Calculated properties

PBEsol predicts that the lead cadmium telluride Pb3CdTe4 (space group C2/m) (remark: without LO-TO splitting) has a top optical phonon of 111 cm-1.
mTASK gives the barium lanthanum tantalum oxide Ba2LaTaO6 (space group C2/m) a calculated smallest direct gap of 5.218 eV.